Computed values

With HSE06, we obtain for tetragonal Bi2CaO4 (P42/mbc, #135) a theoretical band gap Eg of 3.76 eV.
With r²SCAN+rVV10, we obtain for trigonal Bi7Te5 (P-3m1, #164) a net spin moment of 0.00 μB/atom.
With r²SCAN+rVV10, we obtain for triclinic Cl8CsK3Sn2 (P1, #1) a position of the hole polaron level relative to the valence band edge of 2.72 eV and a self-trapping energy for holes of 1.20 eV.
Calculations on monoclinic Ga4In6KO16Tl (P2/m, #10) with r2SCAN yield a mass per unit volume of 6.96 g/cm^3, a formation energy with respect to competing phases of 46 meV/atom and an E_coh of 4.48 eV per atom.
With r2SCAN, we obtain for a helium interstitial defect in rhombohedral Ga4Hf2N10NaSc3 (R3m, #160) a binding energy Eb of one inserted He atom of -0.89 eV.
With r2SCAN, we obtain for tetragonal CFe15Pd44 (P4/m, #83) a site magnetic moment (max.) of 3.57 Bohr magnetons, a saturation magnetization of 0.90 T, an abs(P(EF)) of 42 % and an energy change from FM to the most stable non-FM ordering of 19 meV per magnetic atom.
Calculations on monoclinic AlGaLa2O6 (C2/m, #12) with r2SCAN yield a cell volume per atom of 11.3 Å³ per atom.
Experiment gives Al2O3 (α, R-3c) a band gap of 8.8 eV (direct). Calculations on orthorhombic Al2O3 (Pna21, #33) with HSE06 yield a theoretical direct gap Eg^dir of 7.00 eV.
Calculations on CaCo3As8O16 (P2/m) with r2SCAN yield a formation enthalpy of -1.39 eV per atom.
Calculations on monoclinic GeSc6Se5 (C2/m, #12) with r2SCAN yield a net spin moment of 0.00 μB/atom.
Calculations on trigonal AgIr11Sn10Te2 (P-3m1, #164) with r2SCAN yield a net spin moment of 0.00 μB/atom.
With r²SCAN+rVV10, we obtain for orthorhombic Ga7K2P9Zn2 (Imm2, #44) a mass per unit volume of 3.79 g/cm^3, a formation energy with respect to competing phases of 48 meV/atom and an E_coh of 3.41 eV per atom.